Computed values

According to DFT (LDA), an O-for-Cl substitution (O_Cl) in β-HfNCl (+1.6% biaxial strain in the (0001) plane (indexed on the ordered cell), 12.5% O doping) has a total spin magnetic moment of the cell of 0.987 μ_B and a largest on-site spin moment of 0.330 μ_B.